Calculated properties

Nb (single atom) / free-standing pristine 1L 1H-MoTe₂ | r²SCAN+rVV10 (remark: not checked against measurements; the top is a crossing of two electronic states; a trap on the path costs more to leave; assumes that the spin changes freely) | penetration barrier through the sheet from the landing site: 0.78 eV
single Ti atom on free-standing monolayer 1H-MoTe₂ with a single Mo vacancy | r²SCAN+rVV10 (remark: not checked against measurements; the top is a crossing of two electronic states; a trap on the path costs more to leave; leaving the opening costs more) | penetration barrier through the sheet from the landing site: 0.14 eV
one Sb atom on free-standing monolayer GaSe with one Se vacancy in the upper face | r²SCAN+rVV10 (remark: not checked against measurements; may not be converged) | through-layer migration barrier for an atom landing on the upper face, relative to its landing site: 3.95 eV | penetration barrier from below, relative to the landing site: 0.71 eV
single Al atom on free-standing ML 1T-HfS₂ with a top-bottom S vacancy pair at the shortest possible separation | HSE06+rVV10 on r²SCAN+rVV10 geometries (remark: not checked against measurements) | penetration barrier through the sheet from the landing site: 0.73 eV
one Ta atom on free-standing monolayer h-BN with a single B vacancy, at 6% biaxial tension | HSE06+rVV10 on r²SCAN+rVV10 geometries (remark: not checked against measurements) | penetration barrier through the sheet from the landing site: 0.01 eV
Li adatom on free-standing O-doped 1H-WSe₂ monolayer (one upper-face Se replaced by O) | r²SCAN+rVV10 (remark: not checked against measurements) | through-layer migration barrier for an atom landing on the upper face, relative to its landing site: 3.99 eV | penetration barrier from below, relative to the landing site: 3.46 eV
lone molybdenum atom on a free-standing one-layer 1H-MoS₂ membrane with a top-side S vacancy dimer | r²SCAN+rVV10 (remark: not checked against measurements; from below, a trap on the path costs more to leave) | through-layer migration barrier for an atom landing on the upper face, relative to its landing site: 2.85 eV | penetration barrier from below, relative to the landing site: 0.61 eV
one Sn atom on free-standing monolayer h-BN with a 21.8° tilt boundary of pentagons and heptagons, with N-N bonds | RPBE on r²SCAN+rVV10 geometries (remark: not checked against measurements) | through-layer migration barrier for an atom landing on the upper face, relative to its landing site: 3.93 eV | penetration barrier from below, relative to the landing site: 3.93 eV
one gallium atom on an unsupported 1T-phase ZrS₂ monolayer with one sulfur vacancy on the upper side | HSE06+rVV10 on r²SCAN+rVV10 geometries (remark: not checked against measurements) | through-layer migration barrier for an atom landing on the upper face, relative to its landing site: 2.22 eV | penetration barrier from below, relative to the landing site: 2.08 eV
one Hf atom on free-standing monolayer 1H-MoS2 with a vacancy of one Mo and all its six S neighbours | RPBE on r²SCAN+rVV10 geometries (remark: not checked against measurements; may not be converged; the empty opening is metastable; leaving the opening costs more) | penetration barrier through the sheet from the landing site: 0.56 eV
one Ni atom on suspended single-layer 1H-WS₂ with a vacancy cluster of one W plus three nearest-neighbour S atoms, cut from the top face | rev-vdW-DF2 on r²SCAN+rVV10 geometries (remark: not checked against measurements; assumes that the spin changes freely; leaving the opening costs more) | through-layer migration barrier for an atom landing on the upper face, relative to its landing site: 0.10 eV | penetration barrier from below, relative to the landing site: 0.04 eV
Zn/1H-MoS₂ monolayer with one upper-face S monovacancy (one Zn atom, no substrate) | RPBE on r²SCAN+rVV10 geometries (remark: not checked against measurements; assumes that the spin changes freely) | through-layer migration barrier for an atom landing on the upper face, relative to its landing site: 4.92 eV | penetration barrier from below, relative to the landing site: 4.77 eV
single Cs atom on free-standing graphene with a C monovacancy whose 3 edge atoms are substituted by N | RPBE on r²SCAN+rVV10 geometries (remark: not checked against measurements; assumes that the spin changes freely) | penetration barrier through the sheet from the landing site: 10.65 eV
isolated Nb atom on a suspended pristine 1T-HfS₂ monolayer | HSE06+rVV10 on r²SCAN+rVV10 geometries (remark: not checked against measurements) | penetration barrier through the sheet from the landing site: 3.17 eV
one iridium atom on an unsupported 1T-phase ZrS₂ monolayer with one sulfur vacancy on the upper side | rev-vdW-DF2 on r²SCAN+rVV10 geometries (remark: not checked against measurements) | through-layer migration barrier for an atom landing on the upper face, relative to its landing site: 1.35 eV | penetration barrier from below, relative to the landing site: 1.93 eV
isolated Cu atom on suspended defect-free single-layer h-BN, strained 2% biaxially in tension | rev-vdW-DF2 on r²SCAN+rVV10 geometries (remark: not checked against measurements) | penetration barrier through the sheet from the landing site: 6.31 eV